Simulation summary

With r2SCAN+rVV10, we obtain for hexagonal Mo2GaC (0001) on top of rhombohedral CrCl3 (0001) a shortest film–substrate distance of 2.53 Å and an interface dipole Δ of -0.500 eV.
Calculations on cubic Fe (110) on top of chalcopyrite CuAlTe2 (110), coincidence cell 2 with r2SCAN+rVV10 yield a shortest film–substrate distance of 2.48 Å and an interface dipole Δ of 0.627 eV.
With r2SCAN+rVV10, we obtain for cubic FeCo (110) on top of rhombohedral RbLuS2 (0001), coincidence cell 2 a shortest film–substrate distance of 3.47 Å and an interface dipole Δ of 3.45 eV.
Calculations on hexagonal Zr3Al3C5 (0001) on top of tetragonal K2HgO2 (101) with r2SCAN+rVV10 yield a shortest film–substrate distance of 1.69 Å and an interface dipole Δ of 1.83 eV.
Calculations on P63/mmc Tl(10-10) on I4mm Pb2ZrTiO6(110) [perovskite (100)] with r2SCAN+rVV10 yield a shortest film–substrate distance of 2.83 Å and an interface dipole Δ of 0.304 eV.
With r2SCAN+rVV10, we obtain for fcc Au (100) on top of tetragonal Nd2O2Te (103), coincidence cell 3 a shortest film–substrate distance of 2.31 Å and an interface dipole Δ of 1.49 eV.
With r2SCAN+rVV10, we obtain for P4/mmm Ba2Nb5O9(001) on F-43m SiC(110) a shortest film–substrate distance of 1.78 Å and an interface dipole Δ of -2.15 eV.
With r2SCAN+rVV10, we obtain for I4mm Pb2ZrTiO6(110) [perovskite (100)] on P-4m2 InGaP2(001) [zincblende (100)] a shortest film–substrate distance of 2.15 Å.